WC predicts that Na2Cd2AsP (space group P-4m2, No. 115) has an energy of mixing ΔE_mix (reference states: NaCdAs and NaCdP, both in space group F-43m) of 2.946 meV per atom.